DFT results

Tl2Au4S3 (space group Pmmn), at 300 K | r²SCAN | lattice thermal conductivity: 0.48 W/(m K) | isotopically pure lattice thermal conductivity: 0.48 W/(m K) | lattice thermal conductivity in 100 nm grains: 0.43 W/(m K) | lattice thermal diffusivity: 0.30 mm²/s | isochoric heat capacity: 1.59 MJ/(m³ K) | heat capacity weighted anharmonic linewidth percent of frequency: 6.0
indium chromium telluride (In₂CrTe₄) (space group P-3m1), T = 300 K | r2SCAN+rVV10 | frequency below which heat is carried (50%): 33 cm-1 | frequency below which heat is carried (90%): 59 cm-1